{"formula": "4H-AlN", "sg": "P63mc, no. 186", "xc": "DFT (r2SCAN)", "bulk modulus [GPa]": 211, "measured": "AlN (wurtzite, P63mc): bulk modulus = 211 GPa"}
{"formula": "Cu2 Pd1 Te3", "sg": "P63/mmc, no. 194", "xc": "DFT (r2SCAN)", "density [g/cm³]": 8.14, "energy above competing phases [meV/atom]": 78, "cohesive energy [eV/atom]": 3.24, "states at Fermi level [per eV per atom]": 0.41}
{"formula": "(0001)-oriented hexagonal Ti5Si3 surface", "xc": "DFT (r2SCAN)", "surface energy [J/m2]": 2.15}
{"formula": "Ba1 Se2", "sg": "P63/mmc, no. 194", "xc": "HSE06 with spin-orbit coupling where it matters, at 300 K", "density-of-states mass of the electrons in HSE06 [mₑ]": 1.82}
{"formula": "GdAu3O6", "sg": "R-3", "xc": "DFT (r2SCAN)", "bulk modulus [GPa]": 153}
{"formula": "Ac1 H1 O1", "sg": "P4/nmm, no. 129", "xc": "DFT (r2SCAN)", "net magnetic moment [μB/atom]": 0.00}
{"formula": "Na7CN2", "sg": "P-3m1", "xc": "DFT (r2SCAN)", "net magnetic moment [μB/atom]": 0.00}
{"formula": "(101)-oriented trirutile ZnSb2O6 surface", "xc": "DFT (r2SCAN)", "surface energy [J/m2]": 1.43}
{"formula": "B5 Be1 Ti3", "sg": "Imma, no. 74", "xc": "DFT (r2SCAN)", "net magnetic moment [μB/atom]": 0.00}
{"formula": "MnP-type RuAs", "xc": "DFT (r2SCAN)", "volume [Å³/atom]": 15.2}
{"formula": "Cs1 I6 Pa1", "sg": "R-3m, no. 166", "xc": "hybrid DFT (HSE06)", "theoretical band gap [eV]": 2.22}
{"formula": "B3 Ca4 Lu1 O10", "sg": "Cm, no. 8", "xc": "DFT (r2SCAN)", "volume [Å³/atom]": 12.2}
{"formula": "Nb1 Zr2", "sg": "P-3m1, no. 164", "xc": "a learned potential, on a structure that the potential relaxed and DFT didn't", "volume by a learned potential, on a structure that it relaxed and DFT didn't [Å³ per atom]": 20.84, "formation energy by a learned potential, on a structure that it relaxed and DFT didn't [eV per atom]": 0.115, "energy above rivals by a learned potential, on a structure that it relaxed and DFT didn't [meV per atom]": 115}
{"formula": "Ca1 Sn4 Te5", "sg": "I4/mmm, no. 139", "xc": "hybrid DFT (HSE06)", "theoretical band gap [eV]": 0.53}
{"formula": "Cl2 O6 Sr1", "sg": "P21, no. 4", "xc": "DFT (r2SCAN)", "formation energy [eV/atom]": -0.83, "measured": "Cl2 O6 Sr1 (Fdd2): formation enthalpy = -766 kJ/mol (single crystal, 298 K)"}
{"formula": "F7 Fe2 Li1", "sg": "P21/c, no. 14", "xc": "r2SCAN+U", "formation energy [eV/atom]": -2.75}
{"formula": "Mg3 O8 Sc4", "sg": "R-3m, no. 166", "xc": "DFT (r2SCAN)", "shear modulus [GPa]": 102, "Young's modulus [GPa]": 249}
{"formula": "Cu3Ti-type Cu3Sn", "xc": "r2SCAN+rVV10", "spin polarisation of the current, negative for the minority spin [%]": 0.00, "root-mean-square Fermi velocity [10⁵ m/s]": 11.00, "lowest plasma frequency of any direction [eV]": 7.28, "resistivity times mean free path [10⁻¹⁶ Ω m²]": 9.8, "resistivity times mean free path, along the best axis [10⁻¹⁶ Ω m²]": 9.4, "resistivity times mean free path, along the worst axis [10⁻¹⁶ Ω m²]": 10.5}
{"formula": "Ba3WO6", "sg": "I4/m", "xc": "r2SCAN+U", "formation energy [eV/atom]": -2.91}
{"formula": "Al1 Mo3 Zr2", "sg": "P63/mmc, no. 194", "case": "spin-orbit: if heavy", "xc": "r2SCAN with the coupling to phonons", "Sommerfeld coefficient γ in r2SCAN, with any correction for spin-orbit coupling [mJ/(mol K²)]": 17.61}
{"formula": "Ca2 Ge1 O4", "sg": "Pna21, no. 33", "case": "temperature: 300", "xc": "Boltzmann equation in PET-MAD, on a structure that the potential relaxed and DFT didn't", "mean lattice thermal conductivity at 300 K by the Boltzmann equation in a learned potential [W/(m K)]": 2.02, "lattice thermal conductivity in its best direction at 300 K by the Boltzmann equation in a learned potential [W/(m K)]": 2.26, "lattice thermal conductivity in its worst direction at 300 K by the Boltzmann equation in a learned potential [W/(m K)]": 1.88, "ratio of the best direction's lattice thermal conductivity to the worst's at 300 K by the Boltzmann equation in a learned potential": 1.20, "mean lattice thermal conductivity with one isotope of each element at 300 K by the Boltzmann equation in a learned potential [W/(m K)]": 2.02, "mean width of the phonons, as a share of their frequency, at 300 K by the Boltzmann equation in a learned potential [%]": 3.00, "measured": "Ca2 Ge1 O4 (cunyite, Pnma): thermal conductivity = 0.03 W/(cm K) (298 K, Cr4+-doped laser crystal)"}
{"formula": "Al1 C2 Ti2", "sg": "P-6m2, no. 187", "xc": "DFT (r2SCAN)", "theoretical band gap [eV]": 0.00}
{"formula": "Hf2 Re3 Ta1", "sg": "R-3m, no. 166", "xc": "DFT (r2SCAN)", "formation energy [eV/atom]": -0.42}
{"formula": "Al1 In3 K4 P4", "sg": "Pm, no. 6", "xc": "r2SCAN+rVV10", "net magnetic moment [μB/atom]": 0.00}